indium gallium oxide (amorphous, 2 In per 1 Ga), O atom (bonded to 2 In and 2 Ga; 3.79 Å from the defect) at interstitial H (charge -1; as a hydroxyl; nearest metals Ga at 2.4 Å, In at 2.6 Å, Ga at 2.8 Å, In at 3.0 Å and In at 3.1 Å) by r2SCAN (remark: not checked against measurements; a learned potential made the glass; metals trap two of the electrons, and in HSE06 such forms are almost never as stable as charge +1; without the cell's charged background, about 0.2 eV higher per unit of positive charge; with the core hole its sign may differ) → initial-state O 1s binding energy relative to the average for oxygen in the defect-free film -0.16 eV, initial-state O 1s core-level binding energy shift relative to the same atom in the defect-free structure -0.17 eV
amorphous In-Ga-Zn oxide (In:Ga:Zn = 3:2:1), O atom (bonded to 2 In and 1 Ga; 3.28 Å from the defect) at an O vacancy (charge +2; the missing O was bonded to 2 In, 1 Ga and 1 Zn; nearest metals In at 2.5 Å, Zn at 2.5 Å, In at 2.6 Å, Ga at 3.1 Å and Ga at 3.1 Å) by r2SCAN (remark: not checked against measurements; a learned potential made the glass; without the cell's charged background, about 0.2 eV higher per unit of positive charge; with the core hole its sign may differ) → initial-state O 1s binding energy relative to the average for oxygen in the defect-free film -0.36 eV, initial-state O 1s core-level binding energy shift relative to the same atom in the defect-free structure -0.32 eV
indium zinc oxide (amorphous, 1 In per 3 Zn), O atom (bonded to 2 In and 2 Zn; 3.17 Å from the defect) at an O vacancy holding one H (charge +1; as H on metal; the missing O was bonded to 1 In and 3 Zn; nearest metals Zn at 1.8 Å, Zn at 2.0 Å, In at 2.4 Å, Zn at 2.5 Å and Zn at 3.0 Å) by r2SCAN (remark: not checked against measurements; a learned potential made the glass; without the cell's charged background, about 0.2 eV higher per unit of positive charge; with the core hole its sign may differ) → initial-state O 1s binding energy relative to the average for oxygen in the defect-free film 0.23 eV, initial-state O 1s core-level binding energy shift relative to the same atom in the defect-free structure 0.12 eV
gallium zinc oxide (amorphous, 2 Ga per 1 Zn), O atom (bonded to 3 Ga; 2.60 Å from the defect) at interstitial H (charge -1; as H on metal; nearest metals Zn at 1.7 Å, Ga at 1.7 Å, Ga at 3.2 Å, Ga at 3.3 Å and Ga at 3.4 Å) by r2SCAN (remark: not checked against measurements; a learned potential made the glass; usually not the lowest form at this charge; includes a lasting rearrangement of the glass; without the cell's charged background, about 0.2 eV higher per unit of positive charge; with the core hole its sign may differ) → initial-state O 1s binding energy relative to the average for oxygen in the defect-free film 0.21 eV, initial-state O 1s core-level binding energy shift relative to the same atom in the defect-free structure 0.22 eV
In<sub>2</sub>O<sub>3</sub> in the amorphous phase, O atom (of a hydroxyl; neighbours In at 2.11 Å (which has 5 O), In at 2.25 Å (4 O), In at 2.46 Å (5 O); H at 1.027 Å; 1.03 Å from the defect) at interstitial H (charge -1; as a hydroxyl; nearest metals In at 2.5 Å, In at 2.7 Å, In at 2.8 Å, In at 2.9 Å and In at 2.9 Å) by r2SCAN (remark: not checked against measurements; a learned potential made the glass; it may ionize in a larger cell; metals trap two of the electrons, and in HSE06 such forms are almost never as stable as charge +1; includes a lasting rearrangement of the glass; without the cell's charged background, about 0.2 eV higher per unit of positive charge; with the core hole its sign may differ) → initial-state O 1s binding energy relative to the average for oxygen in the defect-free film 0.39 eV, initial-state O 1s core-level binding energy shift relative to the same atom in the defect-free structure -0.10 eV
indium gallium oxide (amorphous, 1 In per 2 Ga), O atom (bonded to 3 Ga; to 1 In and 2 Ga without the defect; 3.43 Å from the defect) at an O vacancy (charge +2; the missing O was bonded to 3 Ga; nearest metals Ga at 2.0 Å, Ga at 2.1 Å, Ga at 2.2 Å, In at 3.2 Å and Ga at 3.7 Å) by r2SCAN (remark: not checked against measurements; a learned potential made the glass; includes a lasting rearrangement of the glass; without the cell's charged background, about 0.2 eV higher per unit of positive charge; with the core hole its sign may differ) → initial-state O 1s binding energy relative to the average for oxygen in the defect-free film 0.45 eV, initial-state O 1s core-level binding energy shift relative to the same atom in the defect-free structure 0.43 eV
amorphous In-Ga-Zn-O (In:Ga:Zn = 1:1:4), O atom (bonded to 1 In, 2 Ga and 1 Zn; to 1 In and 2 Ga without the defect; 3.04 Å from the defect) at interstitial H (charge -1; as H on metal; nearest metals Zn at 1.6 Å, Ga at 2.2 Å, Ga at 2.6 Å, Ga at 3.0 Å and Zn at 3.1 Å) by r2SCAN (remark: not checked against measurements; a learned potential made the glass; usually not the lowest form at this charge; includes a lasting rearrangement of the glass; without the cell's charged background, about 0.2 eV higher per unit of positive charge; with the core hole its sign may differ) → initial-state O 1s binding energy relative to the average for oxygen in the defect-free film 0.05 eV, initial-state O 1s core-level binding energy shift relative to the same atom in the defect-free structure 0.06 eV
a-InGaZnO<sub>4</sub> (cooling rate 3 K/ps), O atom (bonded to 1 In, 1 Ga and 1 Zn; 3.43 Å from the defect) at an O vacancy holding one H (charge -1; as H on metal; the missing O was bonded to 2 Ga and 2 Zn; nearest metals Ga at 1.6 Å, Zn at 1.7 Å, Zn at 2.0 Å, Ga at 2.5 Å and Zn at 3.4 Å) by r2SCAN (remark: not checked against measurements; a learned potential made the glass; it may ionize in a larger cell; metals trap two of the electrons, and in HSE06 such forms are almost never as stable as charge +1; without the cell's charged background, about 0.2 eV higher per unit of positive charge; with the core hole its sign may differ) → initial-state O 1s binding energy relative to the average for oxygen in the defect-free film -0.12 eV, initial-state O 1s core-level binding energy shift relative to the same atom in the defect-free structure -0.10 eV